{"compound": "Y2CoNi3Si3Ge", "space_group": "P-4m2", "method": "PET-OMat-S (machine-learned potential)", "ΔE_mix vs. P-4m2 Y2CoNi3Ge4 and P-4m2 Y2CoNi3Si4 [meV atom⁻¹]": 8.236}